Simulation summary

Compound & System & Method & Wiberg bond order from Ta to ammonia & Wiberg bond order from Ta to oxo & Lowest Wiberg bond order from Ta to hydroxide & Highest Wiberg bond order from Ta to hydroxide & Wiberg bond order from Ta to water \\
\hline
aqueous [TaO(NH3)(OH)3(H2O)] & distorted octahedral, singlet & ωB97M-V/SMD//B3LYP-D4 with no outer waters & 0.35 & 1.71 & 0.74 & 0.80 & 0.20 \\